Simulation summary

crystal & space group & theory & result \\
\hline
MnN & Pmmn, No. 59 & r²SCAN & ΔE$_{f}$ -0.4 eV/atom \\
Rb2KVH6 & Fm-3m & r²SCAN & net magnetic moment μ 0.2 Bohr magnetons per atom \\
GeNi$_{5}$S$_{2}$ & I4/mmm, No. 139 & r2SCAN+rVV10 & net magnetic moment μ 0.0 Bohr magnetons per atom \\
F$_{3}$Rh & C2/c, No. 15 & HSE06 & calculated smallest valence-to-conduction band separation at the same k-point 2.46 eV; calculated E$_{g}$^SOC 2.34 eV \\